Computed values

molecular O$_{2}$ at an interstitial site in a-InGaZnO$_{4}$ with a reduced density of 5.24 g/cm³, adjacent to a void, where the charge 0 state is a triplet O$_{2}$ molecule with one O bound to Zn (2.40 Å) and one bound to no metal; HSE06 (relaxed in HSE06) (remark: a learned potential made the glass; not checked against measurements, and a related check on crystals missed; one site in one model); transition level below conduction band (0/-2): 0.40 eV; transition level below conduction band (0/-1): 0.60 eV; transition level below conduction band (-1/-2): 0.20 eV